Simulation summary

* the aqueous conversion of [Y(C3H3O4)(H2O)7]²⁺ (square antiprismatic, singlet, ligand bound by 1 carboxyl O, protonated at carboxyl O) to [Y(C3H3O4)(H2O)8]²⁺ (tricapped trigonal prismatic, singlet, ligand bound by 1 carboxyl O, protonated at carboxyl O), balanced by liquid water; ligand, in any protonation state: malonate: ωB97M-V/SMD//B3LYP-D4 with 12 explicit outer waters and a learned potential's vibrations (remark: not checked against measurements; unsure by about 10 kJ/mol) standard Gibbs energy change at 25 °C 47.0 kJ mol⁻¹
* Nb4N3 (No. 139), vacancy-assisted Pd migration, on Nb's site, paired with a vacancy of Nb: PBEsol on r2SCAN geometries (remark: the same calculation in r2SCAN missed its lab check) Q at fixed vacancy concentration 3.09 eV
* otherwise H-covered Si(001)-2×1, reaction F* + H* → HF(g) (recombinative desorption) at facing atoms of two dimer rows (Si-F and Ge-H), 2.36 nm² cell: rev-vdW-DF2//r2SCAN+rVV10 (remark: not checked against measurements; a state with two lone dangling bonds may have a lower, spin-polarized form) reaction energy to the separated products 2.96 eV, ΔE_rxn to the adsorbed products, prior to product desorption 2.55 eV, energy of desorption of the volatile reaction product 0.41 eV
* surface formed when 12.5 Br atoms per nm² are added to clean Ge(100) with p(2×2) dimer buckling, recoil ejection of GeBr2 from the surface, kick along the outward normal to the group GeBr2 as a whole, which has 2 Ge-Ge bonds to the surface and whose Ge lies 1.57 Å below the highest atom, 1.28 nm² cell at 0 K, one trajectory after a recoil of 3.29 eV: r2SCAN molecular dynamics PE gain (t = 33.32 fs) 0.56 eV, PE gain (t = 68.79 fs) 1.27 eV, PE gain (t = 116.79 fs) 1.93 eV, PE gain (t = 176.79 fs) 2.15 eV, PE gain (t = 248.79 fs) 2.33 eV, PE gain (t = 326.79 fs) 2.46 eV
* amorphous multicomponent oxide with In, Ga and Zn cations in a mole ratio of 2:1:3, O atom (neighbours Zn at 1.99 Å (which has 4 O), Zn at 2.01 Å (4 O), In at 2.13 Å (6 O), In at 2.24 Å (5 O); 3.48 Å from the defect) at an O vacancy with one H 2.1 Å away (charge 0; as H on metal; the missing O was bonded to 2 In, 1 Ga and 1 Zn; the metals nearest to the vacant site are In at 1.7 Å, In at 1.8 Å, Ga at 2.5 Å, Zn at 2.6 Å and Zn at 3.2 Å): LAK on r2SCAN geometries (remark: a learned potential made the glass; this form is never the stable one in HSE06) s-like net spin within the atom's PAW radius 0.003 electrons, atomic p spin population (PAW sphere) 0.049 electrons
* GaAs(110) surface without adsorbates, reaction H2O(g) → OH* + H* (dissociative adsorption; OH goes to the Ga atom and H to the As atom) at two bonded surface atoms (bare Ga and bare As), 1.35 nm² cell: RPBE//r2SCAN+rVV10 (remark: r2SCAN+rVV10 missed its lab check on barriers) forward reaction barrier from the adsorbed state 1.43 eV, energy of the transition state above the separated reactants 1.02 eV, reverse barrier 0.55 eV
* a single Co adatom on V(110): RPBE (remark: the same calculation in r2SCAN+rVV10 missed its lab check on barriers; functionals disagree on its spin; the slab's magnetism may be an artefact) activation energy for adatom hopping along the easiest direction 0.337 eV
* surface reaction SiH2Cl2(ad) → SiH2Cl(ad) + Cl(ad) on the Si termination of tetragonal WSi2(112) in the presence of preadsorbed Si (14.5 atoms per nm²), 1.24 nm² cell: rev-vdW-DF2 (remark: the surface itself rearranges; the layer rearranges into a lower form than its reference; the search may have missed a lower arrangement of the layer) d(Si–Cl) at the transition state for the bond being cleaved 2.21 Å, abs(ν_imag) at the TS, rigid slab 79 cm^-1, transition-state net Bader charge of the adsorbate -0.30 e, change in forward activation energy on including zero-point energy -0.02 eV